| crystal | symmetry | theory | remark | E_f [eV atom⁻¹] |
|---|---|---|---|---|
| Hg₆Se₅S | C2, no. 5 | rVV10 | - | -0.15 |
| ordered Zr₀.₂₅Ti₀.₇₅ | Cmcm, no. 63 | r2SCAN+SOC | - | 0.05 |
| Zn3NF3 | Pm-3m | PBEsol | - | -1.45 |
| CuAu2AsS4 | I-42m | r2SCAN | - | -0.03 |
| Zr₂Ti₂PbP | I4mm, no. 107 | vdW-DF-C09 | doubtful: it includes the strain energy of another functional's geometry | -0.68 |
| CaLaNS | R3m, no. 160 | r2SCAN | - | -1.96 |
| Co₃IrNi | Cm, no. 8 | PET-OMat-S (machine-learned potential) | - | 0.03 |
| ZrAg2In | F-43m | PBEsol | - | -0.13 |